Computed values

According to r²SCAN, Ni12As5 (I4/m, no. 87) has a resistivity times mean free path along worst axis of 20.5 ×10⁻¹⁶ Ω m².

According to r²SCAN, Yb2NCl3 (P-1) has a sizes of spin moments (with spin-orbit coupling, Yb) of 0.25 μB, a sizes of spin moments (with spin-orbit coupling, N) of 0.14 μB and a net spin moment (with spin-orbit coupling) of 0.81 μB per formula unit.

At the r²SCAN level, MgTl2F4 (I4/mmm, no. 139) shows a hole mass (in the ab plane) of 0.93 m_e and a hole mass (along c) of 15 m_e.

At the r²SCAN level, Al2Ni3Y (P6/mmm, no. 191) shows a states at the Fermi level of 0.49 per eV per atom.

According to HSE, SrCaGe2N4 (I-4) has a computed band gap of 3.88 eV.

At the r²SCAN level, Al5Sr4 (P6_3/mmc, no. 194) shows a mean Bader basin volume (Sr) of 23.9 Å³ and a mean Bader basin volume (Al) of 32.6 Å³.

At the r²SCAN level, PaUO5 (C2/c) shows an electron mass (along b) of 1.1 m_e and an electron mass (along c) of 1.3 m_e.

At the r²SCAN level, SnBa4Sb (I4_1/amd, no. 141) shows a states at the Fermi level of 0.33 per eV per atom.

According to r²SCAN, Sr2Au3Al5 (Ibam) has an electrons per atom (filled shells, Au 5d) of 9.6, a band centre from the Fermi level (filled shells, Au 5d) of -5.40 eV, an electrons per atom (filled shells, Al 3p) of 2.5 and a band centre from the Fermi level (filled shells, Al 3p) of -2.90 eV.

According to r²SCAN, Hf4C2AsTe (P-6m2, no. 187) (remark: metallic, and in good metals electrons carry most of the heat) has an electronic thermal conductivity by Wiedemann Franz at 300 K of 23 W/(m K), a bulk over shear modulus of 1.46, a longitudinal sound speed of 5.20 km/s, a transverse sound speed of 3.11 km/s, a mean sound speed of 3.44 km/s, a Debye temperature of 402 K and a minimum lattice thermal conductivity of 0.97 W/(m K).

At the r²SCAN level, NdRbF4 (Pnma, no. 62) shows a distance to the next valence band of 0.00 eV.

At the r²SCAN level, barium zincate (R-3m, no. 166) shows an elastic constant (C11) of 68.4 GPa, an elastic constant (C12) of 32.3 GPa, an elastic constant (C13) of 45.7 GPa, an elastic constant (C33) of 138 GPa, an elastic constant (C44) of 5.7 GPa and an elastic constant (C14) of -3.6 GPa.